At the HSE06-D3(BJ)//r2SCAN+rVV10 level, the etch step (*O)(*Si)(*SiCl)SiCl + Cl(g) → (*Si)(*SiCl)SiCl2 + *O• (Cl• breaking the Si-O back bond, from the Si side; O inserted in one of its back bonds) on Si(100)-(2×1):Cl with one Cl per dimer atom (A_cell = 1.18 nm²) (remark: its k-points omit Γ, so the gap may be too wide) shows a calculated thin-slab bandgap (before the etch step, surface states included) of 2.16 eV, a highest occupied orbital energy of the initial slab on the absolute vacuum scale of -6.61 eV and a lowest unoccupied level of the slab relative to the vacuum level before reaction of -4.45 eV.
According to HSE06-D3(BJ)//r2SCAN+rVV10, the reaction O-AlMe(OiPr)* + H2 → O-AlH(OiPr)* + CH4 (co-reactant's ligand exchange; following O-H* + AlMe2(OiPr) → O-AlMe(OiPr)* + CH4; the grafted Al is bonded to one O and one OH of the surface) on α-cristobalite SiO2(101) with 4.9 single silanols per nm² (1.63 nm² cell) has a calculated electronic gap of the thin slab model with its surface states prior to the reaction step of 6.22 eV, a top of the slab's occupied states referenced to vacuum before the step of -7.50 eV, a slab LUMO energy relative to vacuum before the reaction step of -1.28 eV, a calculated electronic gap of the thin slab model with its surface states in the TS structure of 5.25 eV, a calculated E_gap (thin slab, incl. surface states, after reaction, any gas product removed) of 6.43 eV and an E_HOMO − E_vac of the slab after the reaction step with any gaseous product removed of -7.74 eV.